Computed values

third transition state in the aqueous cleavage of the Si-O bond of Si(C6H5)(OH)2-OSiH3 (a cluster model of a low-k film or a silane's monolayer) by HF2⁻, 3 further explicit waters, etchant at 1 mol/L, associative path; at this point: Si-O breaks; ωB97M-V/SMD//B3LYP-D4; WBI of the Si–O bond to the leaving group 0.19; intrinsic atomic orbital (IAO) charge on the Si center 1.84 e; intrinsic atomic orbital (IAO) charge of the departing oxygen -0.89 e
third transition state in the aqueous cleavage of the Si-O bond of Si(OSiH3)(OH)2-OSiH3 (a cluster model of SiO2) by acid hydrolysis with H3O⁺, 4 further explicit waters, etchant at 1 mol/L, associative path; at this point: Si-O breaks and 2 H transfers; ωB97M-V/SMD//B3LYP-D4; WBI of the Si–O bond to the leaving group 0.36; intrinsic atomic orbital (IAO) charge on the Si center 1.89 e; intrinsic atomic orbital (IAO) charge of the departing oxygen -0.84 e